Simulation summary

Within optB88-vdW, monoclinic C3H9ClPb [P21/m] (at 4 GPa) is found to have an electron effective mass m* of 0.75 m0. MgTa2O6 [P42/mnm] was studied in DFT-LDA, where its orientationally averaged effective hole mass (harmonic average) equals 1.984 m0. orthorhombic In1 Ni1 Pd4 [Cmmm] (at 1.5 GPa) was studied in r2SCAN+rVV10, where its DOS near EF (about ±0.2 eV) equals 0.660 states/eV per atom, its spin polarisation near the Fermi level equals -46.28 % and its largest on-site spin moment equals 0.848 μB. Within r²SCAN, hexagonal chromium titanium aluminium carbide [P63/mmc] (+3.38% shear strain between [11-20] and [0001]) is found to have a total magnetic moment per atom of 0.47 μB/atom.